{"compound": "Ti3Pt2NiSi3", "space_group": "P3m1, No. 156", "system": "-1% [11-20] uniaxial strain", "method": "PBEsol", "average volume per atom [Å³ per atom]": 15.7}